DFT results

We ran r²SCAN with half a core hole on a random O atom in low-density a-InGaZnO4 (ρ = 5.24 g/cm³) (defect-free) (remark: such values missed their lab check; a learned potential made the glass) and found that its average O K-edge NEXAFS onset energy (4 sites each bonded to 1 Ga and 2 Zn, 0.25 Mb cross-section criterion, 1 eV broadening, aligned using the experimental ZnO peak) is 532.30 eV, its average O K-edge NEXAFS onset energy (3 sites each bonded to 2 In and 1 Ga, 0.25 Mb cross-section criterion, 1 eV broadening, aligned using the experimental ZnO peak) is 531.79 eV, its average O K-edge NEXAFS onset energy (7 sites each bonded to 2 In and 2 Zn, 0.25 Mb cross-section criterion, 1 eV broadening, aligned using the experimental ZnO peak) is 531.75 eV, its average O K-edge NEXAFS onset energy (6 sites each bonded to 1 In and 2 Ga, 0.25 Mb cross-section criterion, 1 eV broadening, aligned using the experimental ZnO peak) is 532.26 eV, its mean O K-edge NEXAFS onset of the 13 sites having 1 In, 1 Ga and 1 Zn as bonded neighbours (threshold of 0.25 Mb, spectra broadened by 1 eV and calibrated to the experimental peak of ZnO) is 531.84 eV and its mean O K-edge NEXAFS onset of the 3 sites having 1 In, 1 Ga and 2 Zn as bonded neighbours (threshold of 0.25 Mb, spectra broadened by 1 eV and calibrated to the experimental peak of ZnO) is 532.06 eV.
We ran r²SCAN with a full core hole on the mean spectrum of 8 random O atoms in a-InGaO (In:Ga = 2:1) (non-defective cell, melt-quench realization 8, spectrum broadened by 1 eV, photon energies calibrated using the experimental ZnO peak) (remark: such values missed their lab check; a learned potential made the glass) and found that its E_onset (O K-edge, σ = 0.25 Mb) is 532.08 eV, its absorption-weighted mean photon energy ⟨E⟩ at the O K edge from 528 to 548 eV is 538.41 eV and its O K-edge NEXAFS peak energy (sole peak) is 534.2 eV.